DFT results

hybrid DFT (HSE06) gives CuBSeS [Cc] a calculated band gap of 2.4 eV.
r2SCAN+rVV10 predicts that gold vanadium antimonide (Au2VSb) [I4/mcm] has a calculated band gap of 0.0 eV.
r2SCAN+rVV10 gives Bi2Cd2Mn3In4Te8 [Pmm2] a calculated band gap of 0.4 eV.
hybrid DFT (HSE06) predicts that cobalt sulfide (Co3S4) [Fd-3m] has a calculated band gap of 1.6 eV.
hybrid DFT (HSE06) predicts that K5Ag4TbCu4F32 [P4] (remark: 4f levels left out) has a calculated band gap of 3.6 eV.
DFT (r2SCAN) predicts that Zr3NS4O17F5 [P1] has a calculated band gap of 1.9 eV.
DFT (r2SCAN) predicts that Cu2MnTe2 [P-3m1] has a calculated band gap of 0.5 eV.
GW (G0W0@HSE06) gives Na4CdOF4 [P4/nmm] a calculated band gap of 3.0 eV.
DFT (r2SCAN) predicts that strontium niobium vanadium oxide (SrNbVO6) [P-1] has a calculated band gap of 3.1 eV.
r2SCAN+rVV10 gives NiTiC12F6 [P-3] a calculated band gap of 0.0 eV.
hybrid DFT (HSE06) gives Al4GeO8 [C2/m] a calculated band gap of 6.0 eV.
r2SCAN+rVV10 gives YC3N5 [P1] a calculated band gap of 0.0 eV.
hybrid DFT (HSE06) predicts that lutetium beryllium oxide (Lu2BeO4) [C2/m] has a calculated band gap of 4.0 eV.
DFT (r2SCAN) predicts that barium bismuth oxide (Ba3Bi2O7) [I4/mmm] has a calculated band gap of 0.0 eV.
DFT (r2SCAN) predicts that tantalum gold germanide (Ta2Au2Ge) [P2_1/m] has a calculated band gap of 0.0 eV.
r2SCAN+rVV10 predicts that hafnium molybdenum oxide (Hf2MoO7) [P-1] has a calculated band gap of 1.3 eV.
DFT (r2SCAN) predicts that Al4GeC2 [P-3m1] has a calculated band gap of 0.0 eV.
hybrid DFT (HSE06) predicts that Y2NF3 [P4_2/mcm] has a calculated band gap of 3.9 eV.
r2SCAN+U predicts that spinel Cu2GeO4 [I41/amd] has a calculated band gap of 2.4 eV.
hybrid DFT (HSE06) predicts that cesium titanium fluoride (Cs4TiF10) [C2] has a calculated band gap of 3.5 eV.
DFT (r2SCAN) gives magnesium hafnium nitride (Mg4HfN4) [C2/m] (no spin) a calculated band gap of 1.2 eV.
hybrid DFT (HSE06) predicts that Zr2I3Br [Pmn2_1] has a calculated band gap of 0.8 eV.
r2SCAN+rVV10 predicts that niobium sulfide (Nb2S5) [Pmma] has a calculated band gap of 0.0 eV.
r2SCAN+U gives Mn2O3 [C2/c] a calculated band gap of 0.9 eV. When Mn2O3 (ζ, perovskite, P-1) is measured, the band gap is 0.45 eV (direct).